Calculations on atomic Cu adsorbed on Al-terminated θ-CuAl2(001) precovered with 5.5 Cl per nm² (in-plane cell area 1.46 nm²) with rev-vdW-DF2 (remark: the surface itself rearranges; an adsorbed atom has sunk below the surface) yield a minimum bond length from adsorbed-species copper to surface aluminum of 2.37 angstrom and a shortest bond from adsorbate Cu to surface Cu of 2.59 angstrom.